Calculated properties

Q: What does GW (G0W0@LDA) give for Sc3C2I (No. 164)?
A: The calculated smallest direct gap is 1.184 eV.

Task: estimate the DFT (PBEsol) result for GeSiO4 (No. 173) (+1.5% uniaxial strain along [0001]).
Answer: electron effective mass 0.54 electron masses